Calculated properties

Pd2CoGeSb7 (P1, no. 1); HSE06; N(E) within ~0.4 eV of EF: 0.320 states/eV per atom